First-principles data

Q: What does r2SCAN give for LaScZn2 [P4/mmm]?
A: The CIE 1976 lightness is 80, the redness (a*) is -1, the CIELAB b* is -5 and the metric chroma C*ab is 5.

Q: What does r2SCAN give for Ga7Ni2Sc3 [Cmmm]?
A: The CIE 1976 lightness is 76, the redness (a*) is 2, the CIELAB b* is 2 and the metric chroma C*ab is 3.

Task: estimate the r2SCAN result for Tl5Dy3 [Cmcm].
Answer: mean Bader charge on dysprosium atoms 1.47 e and mean Bader charge on thallium atoms -0.88 e

Q: What does r²SCAN+rVV10 shifted to the HSE06 gap give for Zn2GeBr6 [C2/c]?
A: The threshold energy for direct absorption of 1 per micrometer is 3.67 eV, the theoretical onset–gap separation (E_onset − E_gap) is 0.08 eV, the threshold energy for direct absorption of 10 per micrometer is 3.90 eV, the α_direct at λ = 589 nm is 0.00 per μm and the photovoltaic efficiency limit of a 0.5 μm film from direct optical transitions is 0.7 %.

Task: estimate the r²SCAN+rVV10 result for C10S2Cl6 [Pc].
Answer: conduction-band effective mass along b 2.6 m_0, effective mass of electrons at an angle of 13° to the crystallographic c axis 5.5 m_0 and me* at 13° from the (100) plane normal 20 m_0

Task: estimate the r2SCAN result for ThSe2O6 [Pna21].
Answer: ⟨V_Bader⟩(Th) 17.4 Å3, ⟨V_Bader⟩(Se) 15.4 Å3 and ⟨V_Bader⟩(O) 14.6 Å3

Task: estimate the r2SCAN result for Zn2CuLa [F-43m].
Answer: abs. cross section per particle volume (small sphere in water, 400–700 nm) 20 μm²/μm³ and abs. cross section per particle volume (small sphere in water, 700–1350 nm) 3.7 μm²/μm³

Q: What does r²SCAN+rVV10 give for Ba2YS3 [C2/m]?
A: The minimum Y–S interatomic distance is 2.82 Å and the minimum Ba–S interatomic distance is 3.04 Å.